{"formula": "monoclinic MnSnSe4", "sg": "P2/m", "case": "spin-parallel state", "xc": "r²SCAN+rVV10", "V/N [Å^3/atom]": 24.1}
{"formula": "K2MnFeC6N6", "sg": "Fm-3m", "xc": "r²SCAN", "largest on-site spin moment [μB]": 4.368}
{"formula": "tetragonal Y2OS2", "sg": "P4/nmm", "case": "in the Bi2OS2 lattice", "xc": "r²SCAN+D3(BJ)", "remark": "doubtful", "orientationally averaged effective hole mass (harmonic average) [m₀]": 1.128}
{"formula": "RaSrSTe", "sg": "R3m", "case": "on the lattice of BaSrSTe", "xc": "HSE06", "elastic Debye temperature θD [K]": 207.4}
{"formula": "delafossite CuCoO2", "sg": "R-3m", "xc": "PBEsol", "formation energy from the elements [eV per atom]": -0.96}
{"formula": "Sr4TeSe3", "sg": "P4/mmm", "xc": "SevenNet-0 (machine-learned potential)", "frequency of the lowest Γ-point optical mode (negative values denote imaginary frequencies) [cm-1]": 40.69}
{"formula": "hexagonal Cr4SiC2P", "sg": "P-6m2", "case": "in the Nb4SiC2P lattice", "xc": "r²SCAN", "electronic DOS in a window of about ±0.2 eV centered on the Fermi energy [states/eV per atom]": 0.271, "spin polarization near the Fermi level [%]": 13.57, "largest on-site spin moment [μB]": 2.994}
{"formula": "trigonal IrNi4Ag", "sg": "P3m1", "xc": "PBEsol+SOC", "magnetization M [μB/atom]": 0.47}
{"formula": "tetragonal Hf2VW3", "sg": "P4/mmm", "xc": "r²SCAN+SOC", "V/N [Å^3/atom]": 17.1}
{"formula": "K2PbBr6", "sg": "I4/m", "xc": "HSE06", "formation energy from the elements [eV per atom]": -1.19}
{"formula": "monoclinic MnAlB", "sg": "C2/m", "case": "+3.6% biaxial (001) strain at constant perpendicular cell length", "xc": "PET-OMat-S (machine-learned potential)", "elastic strain energy [meV/atom]": 27.63, "mean in-plane stress σ∥ (positive = tensile) [GPa]": 10.45}
{"formula": "tetragonal Ti2Rh", "sg": "I4/mmm", "case": "external pressure of 7.5 GPa", "xc": "r²SCAN+SOC", "electronic DOS in a window of about ±0.2 eV centered on the Fermi energy [states/eV per atom]": 0.391, "avg. Fermi velocity vF [10⁵ m/s]": 4.794}
{"formula": "orthorhombic AuCuSe", "sg": "Cmcm", "xc": "PBEsol", "formation energy from the elements [eV per atom]": 0.01}
{"formula": "cubic Fe4PtPd", "sg": "F-43m", "xc": "LDA", "magnetization M [μB/atom]": 1.60}
{"formula": "hexagonal Hf3Zr3VBi2", "sg": "P-62m", "xc": "HSE12", "V/N [Å^3/atom]": 22.2}
{"formula": "trigonal Al2PSb", "sg": "P3m1", "case": "in the Ga2PSb lattice", "xc": "PBEsol", "calculated lowest direct bandgap [eV]": 0.244}